crystal  space group  system  method  remark  result
(101)-oriented α-cristobalite SiO$_2$ with a single-silanol surface concentration of 4.9 × 10¹⁴ cm⁻²  -  C atom (in C4H13N2Si; bonded to 3 H and N; one of 4 alike) of the adsorbed product of the step O-H* + SiH(NMe2)3 → O-SiH(NMe2)2* + HNMe2, coverage = 0.61/nm2  HSE06 ΔSCF on r2SCAN+rVV10 geometries  not checked against measurements; the product may have lower forms  C 1s core-level shift relative to C bonded to 3 H and N in gas-phase SiH(NMe2)3 0.09 eV
OH-terminated amorphous Al$_2$O$_3$ (7.2 OH nm⁻²)  -  C atom (bonded to 2 H, N and C; one of 4 alike) of intact adsorbed Hf(NEtMe)4, coverage = 0.45/nm2  r2SCAN ΔSCF on r2SCAN+rVV10 geometries  not checked against measurements; one small patch, and a learned potential made the glass; the surface is metastable, as it has a lower form; at best metastable, as a reacted form is lower  carbon 1s core-electron binding energy shift (ΔCEBE) from C bonded to 2 H, N and C in gaseous tetrakis(ethylmethylamino)hafnium -0.23 eV; initial-state core-level binding-energy shift of C 1s relative to C bonded to 2 H, N and C in TEMAH gas 0.61 eV; final-state term of the C 1s CLS (total minus initial-state part) relative to C bonded to 2 H, N and C in gaseous TEMAH -0.84 eV
bare Ru(0001)  -  C atom (bonded to 3 H and C, and to Ru of the surface) of intact adsorbed Hf(MeCp)2Me(OMe), coverage 0.63 per nm²  RPBE ΔSCF on r2SCAN+rVV10 geometries  not checked against measurements; partly dissociated, with a bond stretched by over 18%; at best metastable, as a reacted form is lower  core-level C 1s binding-energy shift (relative to C bonded to 3 H and C in gaseous Hf(MeCp)2Me(OMe), 1.50 Å from its heavy neighbour, after adding the adsorbate-free surface's work function) -1.22 eV
clean monoclinic HfO$_2$($\bar{1}$11) surface  -  C atom (in C3H10NSi; bonded to 3 H and Si; one of 3 alike) of reacted SiMe3(NHSiMe3) (split into C3H9Si (on O) and C3H10NSi (on Hf)), coverage = 0.76/nm2  HSE06 ΔSCF on r2SCAN+rVV10 geometries  not checked against measurements; other products may be lower  core-level C 1s binding-energy shift (relative to C bonded to 3 H and Si in gaseous SiMe3(NHSiMe3)) -0.44 eV
F-terminated Si(100)-(2×1) (one F per dimer atom)  -  C atom (in C6H16NSi; bonded to 3 H and C; one of 4 alike) of reacted SiH3(NiPr2) (split into C6H16FNSi (with F from the slab, with no bond to the surface) and H (on Si)), coverage = 0.85/nm2  HSE06 ΔSCF on r2SCAN+rVV10 geometries  not checked against measurements; other products may be lower  C 1s CLS vs. the C site with 3 H and one C as bonded neighbors in gas-phase SiH$_3$(NiPr$_2$) -0.18 eV
AlN(0001), with three F for every four top Al atoms  -  C atom (bonded to 2 H, O and C) of intact adsorbed EtOH, coverage 1.00 per nm²  HSE06 ΔSCF on r2SCAN+rVV10 geometries  not checked against measurements; the slab has an unscreened polarization field; a bond of the surface opens  ΔE$_B$(C 1s) relative to gas-phase ethanol (C bonded to 2 H, O and C) 0.34 eV
HfZrO$_4$  Pc, monoclinic  nearest-neighbor C$_{\mathrm{O}}$–Y$_{\mathrm{Hf}}$ pair, polar orthorhombic phase, Hf and Zr in alternate (001) planes, charge -1, on the O site with 2 Hf at 2.12 to 2.24 Å and 2 Zr at 2.15 to 2.26 Å, atom: C with 1 O at 1.58 Å, 1 Hf at 2.12 Å, 2 Zr at 2.12 to 2.32 Å and 1 Y at 2.45 Å, part of the defect  HSE06 ΔSCF on r2SCAN geometries  such values missed their lab check  C 1s XPS chemical shift vs. C on the O site (q = -2) 2.62 eV
clean (111) surface of copper  -  C atom (bonded to O and 2 C; one of 2 alike) of intact adsorbed acetylacetone (enol), coverage = 1.14/nm2  r2SCAN ΔSCF on r2SCAN+rVV10 geometries  not checked against measurements  core-level C 1s binding-energy shift (relative to C bonded to O and 2 C in gaseous Hacac, C-O 1.25 Å, C-C 1.43 to 1.50 Å, after adding the adsorbate-free surface's work function) -2.16 eV; initial-state part of the C 1s shift (relative to C bonded to O and 2 C in gaseous Hacac, C-O 1.25 Å, C-C 1.43 to 1.50 Å, after adding the adsorbate-free surface's work function) 1.31 eV; final-state (screening) part of the C 1s shift (relative to C bonded to O and 2 C in gaseous Hacac, C-O 1.25 Å, C-C 1.43 to 1.50 Å, after adding the adsorbate-free surface's work function) -3.47 eV
pristine β-Ga$_2$O$_3$(010)  -  C atom (in C2H6Ga; bonded to 3 H and Ga; C-Ga 1.94 Å) of reacted GaMe3 (split into C2H6Ga (on O) and CH3 (on Ga)), coverage = 0.73/nm2  HSE06 ΔSCF on r2SCAN+rVV10 geometries  not checked against measurements; the surface is metastable, as it has a lower form; other products may be lower  C 1s core-level shift relative to C bonded to 3 H and Ga in gas-phase GaMe3 -0.26 eV
bare Al(111)  -  C atom (in C2H6Al; bonded to 3 H and Al; one of 2 alike) of the adsorbed product of the step AlMe3 → AlMe2* + Me*, coverage 0.91 per nm²  r2SCAN ΔSCF on r2SCAN+rVV10 geometries  not checked against measurements; the product may have lower forms  vacuum-referenced C 1s BE shift (adsorbate-free substrate's work function added) from the vapor-phase AlMe3 value for C with bonds to 3 H and Al -2.06 eV; initial-state part of the C 1s shift (relative to C bonded to 3 H and Al in gaseous AlMe3, after adding the adsorbate-free surface's work function) 0.22 eV; final-state (screening) part of the C 1s shift (relative to C bonded to 3 H and Al in gaseous AlMe3, after adding the adsorbate-free surface's work function) -2.28 eV
4H-SiC  -  nearest-neighbor O$_{\mathrm{C}}$–Ti$_{\mathrm{Si}}$ pair, 4H polytype, charge +2, on the C site with 4 Si at 1.88 to 1.90 Å and the Si site with 4 C at 1.88 to 1.89 Å, atom: C with 3 Si at 1.87 to 1.88 Å and 1 Ti at 1.97 Å, 2.0 Å from the defect  PBEsol ΔSCF on r2SCAN geometries  such values missed their lab check  C 1s BE shift referenced to the same crystallographic site in the pristine host 0.45 eV; C 1s core-level shift with respect to the site-averaged pristine bulk value 0.42 eV
clean monoclinic ZrO$_2$($\bar{1}$11) surface  -  C atom (bonded to 3 H and C) of intact adsorbed BuSH, coverage = 0.75/nm2  HSE06 ΔSCF on r2SCAN+rVV10 geometries  not checked against measurements; at best metastable, as a reacted form is lower  core-level C 1s binding-energy shift (relative to C bonded to 3 H and C in gaseous BuSH) -0.93 eV
SiO$_2$ on the {0001} faces of 4H-SiC  -  C atom (bonded to 1 C at 1.47 Å and 3 Si at 1.70 to 1.97 Å; bonded to the added C; 5.5 Å into the 4H-SiC from the interface at the Si face (0001) of 4H-SiC) at interstitial C (charge -2; 6.6 Å into the 4H-SiC from the interface at the Si face (0001) of 4H-SiC) in a stack  r2SCAN ΔSCF on HSE06 geometries  atoms' shifts narrowly missed their lab check; one small model of the interface  C 1s XPS peak shift toward higher binding energy relative to the mean line inside defect-free 4H-SiC -2.55 eV
clean (111) surface of iridium  -  C atom (bonded to 3 H and N; C-N 1.44 Å) of intact adsorbed Al(NMe2)3, coverage = 0.98/nm2  PBEsol ΔSCF on r2SCAN+rVV10 geometries  not checked against measurements  core-level C 1s binding-energy shift (relative to C bonded to 3 H and N in gaseous Al(NMe2)3, after adding the adsorbate-free surface's work function) -0.74 eV
clean (110) surface of tungsten  -  C atom (bonded to H and 2 C, and to 2 W of the surface) of intact adsorbed ZrCp(NMe2)3, coverage = 0.88/nm2  RPBE ΔSCF on r2SCAN+rVV10 geometries  not checked against measurements; partly dissociated, with a bond stretched by over 18%  core-level C 1s binding-energy shift (relative to C bonded to H, 2 C and Zr in gaseous ZrCp(NMe2)3, after adding the adsorbate-free surface's work function) -0.41 eV
pristine β-Si$_3$N$_4$(0001)  -  C atom (bonded to 3 H and N; one of 6 alike) of intact adsorbed SiH(NMe2)3, coverage = 0.67/nm2  PBEsol ΔSCF on r2SCAN+rVV10 geometries  not checked against measurements; the surface is metastable, as it has a lower form; at best metastable, as a reacted form is lower  C 1s core-level shift relative to C bonded to 3 H and N in gas-phase SiH(NMe2)3 0.44 eV
clean (110) surface of molybdenum  -  C atom (in C2H6NSi; bonded to 3 H and N; one of 2 alike) of reacted SiH3(NMe2) (split into C2H6NSi (on Mo) and 3 × H (on Mo)), coverage = 0.89/nm2  PBEsol ΔSCF on r2SCAN+rVV10 geometries  not checked against measurements; other products may be lower; the hole is probably overscreened in this small cell; a charge-transfer final state, so the main line may lie higher  core-level C 1s binding-energy shift (relative to C bonded to 3 H and N in gaseous SiH3(NMe2), after adding the adsorbate-free surface's work function) -1.06 eV
bare Ge(100), with buckled dimers (p(2×2))  -  C atom (in C2H6N; bonded to 3 H and N; one of 2 alike) of the adsorbed product of the step Sn(NMe2)4 → Sn(NMe2)3* + NMe2*, coverage 0.78 per nm²  PBEsol ΔSCF on r2SCAN+rVV10 geometries  not checked against measurements; the product may have lower forms  C 1s core-level shift relative to C bonded to 3 H and N in gas-phase Sn(NMe2)4 -0.94 eV
bare Co(0001)  -  C atom (in C6H5S; bonded to H and 2 C, and to Co of the surface; C-C 1.43 to 1.44 Å, C-surface Co 2.04 Å; one of 2 alike) of reacted PhSH (split into C6H5S (on Co) and H (on Co)), coverage 1.19 per nm²  RPBE ΔSCF on r2SCAN+rVV10 geometries  not checked against measurements; other products may be lower  core-level C 1s binding-energy shift (relative to C bonded to H and 2 C in gaseous PhSH, C-C 1.39 Å, the higher in binding energy of 2 such, after adding the adsorbate-free surface's work function) -1.15 eV
(001)-oriented anatase TiO$_2$ after surface hydroxylation (4.7 × 10¹⁴ terminal OH groups/cm²)  -  C atom (in C2H6Al; bonded to 3 H and Al; C-Al 1.95 Å) of the adsorbed product of the step O-H* + AlMe3 → O-AlMe2* + CH4, coverage = 0.78/nm2  r2SCAN ΔSCF on r2SCAN+rVV10 geometries  not checked against measurements; the real surface's full reconstruction is left out; the product may have lower forms  chemical shift of the carbon 1s binding energy relative to carbon bound to 3 H and Al in vapour-phase trimethylaluminium -1.44 eV; initial-state contribution to ΔE$_B$(C 1s), referenced to the C site with one Al and 3 H neighbors in Al(CH3)3(g) -0.37 eV; C 1s core-level shift, final-state (screening) term, referenced to C bound to 3 H and Al in gaseous Al(CH3)3 -1.07 eV
clean (111) surface of platinum  -  C atom (bonded to 3 H and C; one of 2 alike) of intact adsorbed iPrOH, coverage = 0.94/nm2  RPBE ΔSCF on r2SCAN+rVV10 geometries  not checked against measurements  core-level C 1s binding-energy shift (relative to C bonded to 3 H and C in gaseous iPrOH, a mean over 2 such atoms, after adding the adsorbate-free surface's work function) -0.93 eV
fluorinated (111) surface of cubic bixbyite In$_2$O$_3$ with 3.4 bridging F atoms per nm²  -  C atom (in C5HF6O2; bonded to O and 2 C; one of 2 alike) of reacted hexafluoroacetylacetone (enol) (split into C5HF6O2 (on In) and H (on O)), coverage = 0.56/nm2  r2SCAN ΔSCF on r2SCAN+rVV10 geometries  not checked against measurements; other products may be lower; less sure, as electrons probably drifted into a level that the hole pulls down  core-level C 1s binding-energy shift (relative to C bonded to O and 2 C in gaseous Hhfac, a mean over 2 such atoms) -1.35 eV; final-state (screening) part of the C 1s shift (relative to C bonded to O and 2 C in gaseous Hhfac, a mean over 2 such atoms) -1.43 eV